DFT results

At the HSE06 hybrid DFT level, Ca₂ZnC₃N₆ (C2/m) (16 GPa) (remark: without LO-TO splitting) shows a top optical phonon of 2197 cm⁻¹. According to r2SCAN meta-GGA, ordered AlSb₀.₅As₀.₅ (P4̄m2) has a mean lattice thermal conductivity at 300 K of 53.45 W/(m K), a lattice thermal conductivity across the c axis at 300 K of 55.01 W/(m K), a lattice thermal conductivity along the c axis at 300 K of 50.33 W/(m K) and a mean lattice thermal conductivity at 300 K with a single isotope of each element of 54.87 W/(m K). At the r²SCAN-L level, dihafnium sulfide (P6₃/mmc) shows a density of states within about 0.2 eV of the Fermi level of 0.448 states/eV per atom. At the r2SCAN meta-GGA level, Rb₂PdP₂ (rubidium palladium phosphide) (Cmcm) shows a static permittivity of 10.7. At the GFN1-xTB (tight binding) level, Al₆As₅Sb (P3m1) (remark: without LO-TO splitting) shows a top optical phonon of 410 cm⁻¹. At the DFT (PBEsol) level, BeMg₂CdTe₄ (beryllium magnesium cadmium telluride) (Cm) shows a hole mass (harmonic mean over directions) of 0.324 m_e, a shear modulus (Hill average) of 15.66 GPa, a Young's modulus (Hill average) of 41.74 GPa, a highest zone-centre vibration of the computed cell of 435.5 cm⁻¹, an energy of mixing from BeCd3Te4 and BeMg3Te4 in the Cm structure of 1.450 meV/atom and a Poisson's ratio (Hill average) of 0.332. According to HSE12s, the Ni-Au-Ga compound Ni₂AuGa (P4/mmm) (biaxially strained by +2.4% in the (001) plane) (remark: without LO-TO splitting) has a top optical phonon of 236 cm⁻¹. According to HSE06 hybrid DFT, the Hf-Sc-Zn compound HfScZn₂ (Fm3̄m) (same cell size and shape as HfTiZn₂) (remark: without LO-TO splitting) has a top optical phonon of 264 cm⁻¹.